HSE06 predicts that O vacancy with added N near the amorphous HfO$_2$/amorphous SiO$_2$ interface (a-SiO$_2$ side of interface 1, d = 1.5 Å) (remark: one site in one model; shallow levels aren't counted) has a stable charge state at the VBM of amorphous HfO$_2$ of 1 e and a stable charge state with the Fermi level at the conduction band minimum of a-HfO$_2$ of -1 e.